With r2SCAN, we obtain for a free-standing (101) slab, 1.19 nm thick, of MoSi2 (moly disilicide) (I4/mmm, No. 139) (12 atomic layers, Si termination top and bottom, bulk-truncated d_12(Si–Mo) = 0.99 Å, ordered O adatoms (7.4 nm⁻²) on the top face only) (remark: not checked against measurements) an oxygen adsorption energy ΔE_ads per adatom (referenced to ½ O2, negative if favorable, without zero-point correction) of -3.26 eV.
Calculations on a free-standing (110) slab, 1.12 nm thick, of W (wolfram) (Im-3m, No. 229) (slab of 5 atomic layers, ordered O adlayer (7 atoms/nm²) on the top surface) with RPBE on rescaled r2SCAN geometries (remark: not checked against measurements) yield an oxygen adsorption energy ΔE_ads per adatom (referenced to ½ O2, negative if favorable, without zero-point correction) of -3.82 eV.